Ag1 Rb1 Se4 (P2₁2₁2₁), chlorine dopant on a selenium site (Cl_{Se}), Wyckoff site 4a, (x, y, z) = (0.19, 0.86, 0.1), atomic chemical potentials minimizing the defect formation energy by r²SCAN+rVV10 with HSE06 band edges → E_f(q = +1, EF = E_VBM) 0.78 eV, E_f(q = 0, EF = E_VBM) 1.40 eV, E_f(q = -1, EF = E_VBM) 2.34 eV
YAG (Y3Al5O12) (Ia-3d), Cr on Al's site, site 16a at 0 0 0, in the growth that favours it most by r²SCAN with HSE06 band edges → E_f(q = +3, EF = E_VBM) -2.95 eV, E_f(q = +2, EF = E_VBM) -2.90 eV, E_f(q = +1, EF = E_VBM) -1.99 eV, E_f(q = 0, EF = E_VBM) 0.06 eV, E_f(q = -1, EF = E_VBM) 6.16 eV
rock-salt MgSe, selenium vacancy (V_{Se}), optimal growth conditions for forming the defect by r²SCAN with HSE06 band edges (remark: further charges may be stable) → E_f(q = +2, EF = E_VBM) -2.51 eV, E_f(q = +1, EF = E_VBM) -0.64 eV, E_f(q = 0, EF = E_VBM) 1.56 eV
Au1 K5 P2 (P6₃/mmc), potassium on the gold site (K_{Au}), optimal growth conditions for forming the defect by r²SCAN+rVV10 with HSE06 band edges (remark: further charges may be stable) → E_f(q = 0, EF = E_VBM) 0.93 eV, E_f(q = -1, EF = E_VBM) 2.81 eV